Computed values

(01-12)-oriented molybdenum trifluoride surface (No. 167); DFT-r2SCAN; surface energy σ 0.78 J m⁻²
(10-12)-oriented Nb4AlC3 MAX phase surface; DFT-r2SCAN; surface energy σ 2.34 J m⁻²
indium tin antimonide InSnSb (No. 156), (01-11) surface plane; r2SCAN+rVV10; surface energy σ 0.48 J m⁻²
LaIr2O6 (P-31m), (10-11) surface; DFT-r2SCAN; surface energy σ 1.13 J m⁻²